When Cd2HF3 (Pn-3m, #224) is calculated with PBE+D3 (remark: doubtful: it includes the strain energy of another functional's geometry), the energy of mixing from CdF2 and CdH2 in the Fm-3m structure is -5.923 meV/atom.